First-principles data

Crystal  Space group  Case  Functional  Remark  Bulk resistivity × MFP, c direction [10⁻¹⁶ Ω m²]
Si2Al  P4/mmm  on the lattice of Ga2Al  SOGGA  -  4.790
Ti-Mo-Al compound Ti<sub>3</sub>MoAl<sub>2</sub>  P4/mmm  in the Ti<sub>3</sub>MoGa<sub>2</sub> lattice  DFT (PBEsol)  doubtful  28.08
calcium silver silicide (Ca<sub>3</sub>Ag<sub>2</sub>Si)  P4/mmm  in the Ca<sub>3</sub>Ag<sub>2</sub>Ga lattice  r2SCAN meta-GGA  -  27.52
Sc3NiCu2  P4/mmm  -  r2SCAN meta-GGA  -  12.65
tungsten germanide (W<sub>2</sub>Ge<sub>3</sub>)  I4/mmm  -  DFT (PBEsol)  -  16.54
TaNbTi2C2  P3m1  -  DFT (PBEsol)  -  10.00
ZnZr3Ti2  P4/mmm  -  r2SCAN meta-GGA  -  17.75
Ni3In2Ag  P6/mmm  -  r2SCAN meta-GGA  -  6.925